According to r2SCAN + transition-state theory with a kT/h prefactor, an In dangling bond (backed by two P and one O) near the interface of HfO2 on In-terminated InP(001) (0.9 Å into the InP from interface 2, the lower cation-terminated (001) face of InP against HfO2, total charge +1, reaction: In-H + H on an anion → bare In + H2) (remark: one path at one site in one model; not checked against measurements) has a log10(k<sub>rev</sub>/s⁻¹) with zero-point energy correction at 125 °C of 3.1 and a log10(k<sub>rev</sub>/s⁻¹) with zero-point energy correction at 400 °C of 7.3.

At the r2SCAN+rVV10 + transition-state theory with a kT/h prefactor level, a regular Si-Si bond near the interface of SiO2 on Si0.75Ge0.25(001) strained to Si (1.6 Å into the Si0.75Ge0.25 from interface 1, total charge 0, reaction: Si-Si + NH3 → Si-NH2 + H-Si) (remark: one path at one site in one model; not checked against measurements) shows a log10(k<sub>rev</sub>/s⁻¹) with zero-point energy correction at 125 °C of -7.7 and a log10(k<sub>rev</sub>/s⁻¹) with zero-point energy correction at 400 °C of 1.0.

At the RPBE + transition-state theory with a kT/h prefactor level, ordinary Ge–Ge bond in the vicinity of the Ge(001)/GeO<sub>2</sub> interface (1.1 Å into the Ge from interface 1, total charge 0, reaction: Ge-Ge + H2 → Ge-H + H-Ge) (remark: one path at one site in one model; not checked against measurements) shows a log10(k<sub>rev</sub>/s⁻¹) with zero-point energy correction at 125 °C of -3.4 and a log10(k<sub>rev</sub>/s⁻¹) with zero-point energy correction at 400 °C of 3.5.

At the HISS + transition-state theory with a kT/h prefactor level, missing O atom near the interface of amorphous HfO<sub>2</sub> with amorphous In<sub>2</sub>O<sub>3</sub> (2.0 Å into the amorphous HfO2 from interface 1, total charge +1, reaction: H in the O vacancy → the vacancy + H on a nearby anion) (remark: one path at one site in one model; the products have a lower arrangement; not checked against measurements) shows a log10(k<sub>rev</sub>/s⁻¹) with zero-point energy correction at 125 °C of 0.8 and a log10(k<sub>rev</sub>/s⁻¹) with zero-point energy correction at 400 °C of 6.0.

At the r2SCAN + transition-state theory with a kT/h prefactor level, a regular Si-Si bond near the interface of Si4O5N2 on Si(001) (0.1 Å into the amorphous Si4O5N2 from interface 2, total charge +1, reaction: Si-H-Si → Si-Si + H on a nearby anion) (remark: one path at one site in one model; an end point may not be fully relaxed; more than one step, with one saddle converged; the products have a lower arrangement; not checked against measurements) shows a log10(k<sub>rev</sub>/s⁻¹) with zero-point energy correction at 125 °C of 4.1 and a log10(k<sub>rev</sub>/s⁻¹) with zero-point energy correction at 400 °C of 7.9.

At the r2SCAN+rVV10 + transition-state theory with a kT/h prefactor level, missing O atom near the interface of amorphous HfO<sub>2</sub> with amorphous InGaZnO<sub>4</sub> (1.5 Å into the amorphous HfO2 from interface 2, total charge 0, reaction: the O vacancy + H2 → 2 H on its cations) (remark: one path at one site in one model; not checked against measurements) shows a log10(k<sub>rev</sub>/s⁻¹) with zero-point energy correction at 125 °C of 0.5 and a log10(k<sub>rev</sub>/s⁻¹) with zero-point energy correction at 400 °C of 5.8.

At the HISS + transition-state theory with a kT/h prefactor level, a regular O atom near the interface of amorphous HfO2 on amorphous In3GaZn2O8 (2.0 Å into the amorphous HfO2 from interface 1, total charge +1, reaction: O-H → H on another O, sought towards the channel's middle) (remark: one path at one site in one model; a higher saddle may be missing; more than one step, with one saddle converged; the end differs between HSE06 and r2SCAN; not checked against measurements) shows a log10(k<sub>rev</sub>/s⁻¹) with zero-point energy correction at 125 °C of 3.7 and a log10(k<sub>rev</sub>/s⁻¹) with zero-point energy correction at 400 °C of 7.7.

According to HISS + transition-state theory with a kT/h prefactor, an O vacancy near the interface of SiO<sub>2</sub> on Si<sub>0.5</sub>Ge<sub>0.5</sub>(001) strained to Si (0.9 Å into the Si0.5Ge0.5 from interface 1, total charge 0, reaction: Si-Si + H2 → Si-H + H-Si) (remark: one path at one site in one model; not checked against measurements) has a log10(k<sub>rev</sub>/s⁻¹) with zero-point energy correction at 125 °C of -15.7 and a log10(k<sub>rev</sub>/s⁻¹) with zero-point energy correction at 400 °C of -3.8.

According to HISS + transition-state theory with a kT/h prefactor, an O dangling bond (backed by one Si) near the interface of SiO2 on Si(001) (3.8 Å into the amorphous SiO2 from interface 1, total charge 0, reaction: O-H + H′2 → O-H′ + HH′) (remark: one path at one site in one model; the same calculation in HSE06 missed its lab check) has a log10(k<sub>rev</sub>/s⁻¹) with zero-point energy correction at 125 °C of -25.7 and a log10(k<sub>rev</sub>/s⁻¹) with zero-point energy correction at 400 °C of -9.7.

According to r2SCAN + transition-state theory with a kT/h prefactor, a regular In-O bond near the interface of amorphous Al2O3 on bixbyite In2O3(001) (0.3 Å into the amorphous Al2O3 from interface 1, total charge 0, reaction: In-O + H2 → In-H + H-O) (remark: one path at one site in one model; the bonds that change differ from those named; the products have a lower arrangement; not checked against measurements) has a log10(k<sub>rev</sub>/s⁻¹) with zero-point energy correction at 125 °C of 5.9 and a log10(k<sub>rev</sub>/s⁻¹) with zero-point energy correction at 400 °C of 9.0.

At the HISS + transition-state theory with a kT/h prefactor level, missing O atom near the interface of amorphous HfO<sub>2</sub> with amorphous InGa<sub>3</sub>Zn<sub>2</sub>O<sub>8</sub> (0.2 Å into the amorphous HfO2 from interface 1, total charge +2, reaction: H in the O vacancy + H on a nearby anion → the vacancy + H2) (remark: one path at one site in one model; an end point may not be fully relaxed; the products have a lower arrangement; not checked against measurements) shows a log10(k<sub>rev</sub>/s⁻¹) with zero-point energy correction at 125 °C of 7.0 and a log10(k<sub>rev</sub>/s⁻¹) with zero-point energy correction at 400 °C of 9.6.

At the r2SCAN + transition-state theory with a kT/h prefactor level, missing O atom near the interface of amorphous Al<sub>2</sub>O<sub>3</sub> with amorphous InGaZnO<sub>4</sub> (1.6 Å into the amorphous InGaZnO4 from interface 2, total charge +1, reaction: H in the O vacancy → the vacancy + H on a nearby anion) (remark: one path at one site in one model; the products have a lower arrangement; not checked against measurements) shows a log10(k<sub>rev</sub>/s⁻¹) with zero-point energy correction at 125 °C of 4.7 and a log10(k<sub>rev</sub>/s⁻¹) with zero-point energy correction at 400 °C of 8.3.